When a Zn atom (bonded to 4 O; 2.45 Å from the defect) at an O vacancy holding one H (charge +1; as H on metal; the missing O was bonded to 3 Ga and 1 Zn; nearest metals Ga at 2.1 Å, Zn at 2.2 Å, Ga at 2.4 Å, Ga at 2.5 Å and Ga at 3.1 Å) in amorphous InGaZnO4 of low density (5.53 g/cm³) is calculated with LAK on r²SCAN geometries (remark: such values missed their lab check; a learned potential made the glass; the structure isn't a minimum in HSE06), the quadrupole coupling C_Q of ⁶⁷Zn is 20.8 MHz.

We ran LAK on r²SCAN geometries on a Zn atom (bonded to 4 O at 1.89 to 2.04 Å) in amorphous In-Ga-Zn-O (In:Ga:Zn = 5:1:6) (defect-free, quenched sample 1) (remark: such values missed their lab check; a learned potential made the glass) and found that its quadrupole coupling C_Q of ⁶⁷Zn is -23.4 MHz.

When a Zn atom (bonded to 4 O at 1.93 to 2.04 Å) (the higher in coupling of 2 such) in amorphous In-Zn oxide (In:Zn = 1:3) (defect-free, quenched sample 4) is calculated with r²SCAN with semicore states (remark: such values missed their lab check; a learned potential made the glass), the quadrupole coupling C_Q of ⁶⁷Zn is 23.5 MHz.

When a Zn atom (bonded to 4 O and 1 H; to 4 O without the defect; 1.79 Å from the defect) at interstitial H (charge -1; as H on metal; nearest metals Zn at 1.6 Å, Zn at 1.8 Å, Ga at 2.8 Å, Ga at 2.9 Å and Ga at 3.1 Å) in a-GaZnO (Ga:Zn = 1:2) is calculated with HSE06 on r²SCAN geometries (remark: such values missed their lab check; a learned potential made the glass; usually not the lowest form at this charge), the quadrupole coupling C_Q of ⁶⁷Zn is 10.8 MHz.

We ran r²SCAN with semicore states on a Zn atom (bonded to 4 O at 1.89 to 2.00 Å) in amorphous In-Ga-Zn-O (In:Ga:Zn = 1:1:2) (defect-free, quenched sample 6) (remark: such values missed their lab check; a learned potential made the glass; the sign means little, as η is near 1) and found that its quadrupole coupling C_Q of ⁶⁷Zn is 11.4 MHz.

When a Zn atom (bonded to 4 O; 3.64 Å from the defect) at an O vacancy holding one H (charge -1; as H on metal; the missing O was bonded to 1 Ga and 3 Zn; nearest metals Ga at 1.7 Å, Zn at 2.0 Å, Zn at 2.5 Å, Zn at 2.6 Å and Zn at 3.3 Å) in amorphous In-Ga-Zn oxide (In:Ga:Zn = 1:1:4) is calculated with LAK on r²SCAN geometries (remark: such values missed their lab check; a learned potential made the glass; it may ionize in a larger cell; metals trap two of the electrons, and in HSE06 such forms are almost never as stable as charge +1; includes a lasting rearrangement of the glass; the sign means little, as η is near 1), the quadrupole coupling C_Q of ⁶⁷Zn is 12.0 MHz.

We ran r²SCAN on a Zn atom (bonded to 5 O; to 4 O without the defect; 2.46 Å from the defect) at interstitial H (charge +1; as a hydroxyl; nearest metals Zn at 2.5 Å, Zn at 2.5 Å, Zn at 2.5 Å, In at 2.6 Å and Zn at 3.1 Å) in amorphous In-Ga-Zn-O (In:Ga:Zn = 1:3:6) (remark: such values missed their lab check; a learned potential made the glass) and found that its quadrupole coupling C_Q of ⁶⁷Zn is -10.5 MHz and its field-gradient asymmetry η is 0.71.